Simulation summary

BaMgAgGa in R3m
functional: N12
atomic volume: 27.6 Å³ per atom

lithium aluminum selenide in R3m
functional: SevenNet-0 (machine-learned potential)
elastic modulus C44: 12.56 GPa
ν_VRH: 0.293
longitudinal acoustic velocity (polycrystalline average): 3.961 km/s
transverse sound velocity vt of the polycrystalline aggregate: 2.144 km/s
Debye temperature (elastic): 248.2 K

MnAuSe4 in P2/m, spins 120° spiral
functional: DFT-PBEsol
theoretical bandgap: 0.00 eV

PbZnTe₂ in R3m, -2% biaxial strain in the (0001) plane
functional: rSCAN
CBM effective mass: 0.35 m0

CrPd6In in P4/mmm, +1% uniaxial strain along [100]
functional: PBEsol+DMFT
largest lasting magnetic moment of any d shell in the paramagnetic regime: 4.106 μB
maximum instantaneous local moment of a d shell: 4.234 μB

MnFe in P6̄m2, P-6m2 order with 56% unlike pairs
functional: MEAM (force field)
atomic volume: 12.2 Å³ per atom

Cd2Hg2SSe3 in P3m1
functional: DFT (r2SCAN)
frequency of the lowest Γ-point optical mode (negative values denote imaginary frequencies): 15.20 cm⁻¹

Sb₆S₄Se₂Te₃ in Cm
functional: PET-OMAD-S (machine-learned potential)
remark: doubtful: it includes the strain energy of another functional's geometry
formation energy per atom: -0.21 eV per atom